DFT results

crystal	space group	case	functional	remark	core-level Y 3d binding-energy shift (relative to the same site in the perfect crystal) [eV]	core-level Y 3d binding-energy shift (relative to the mean over Y's sites in the perfect crystal) [eV]	initial-state part of the Y 3d shift (relative to the same site in the perfect crystal) [eV]	final-state (screening) part of the Y 3d shift (relative to the same site in the perfect crystal) [eV]
cubic Y2O3	Ia-3	Ge on Y's site next to a vacancy of O, charge +1, on the Y site with 6 O at 2.25 to 2.33 Å, atom: Y with 5 O at 2.19 to 2.28 Å, 2.4 Å from the defect	r2SCAN ΔSCF	such values missed their lab check, which had only other elements	0.48	0.45	0.60	-0.12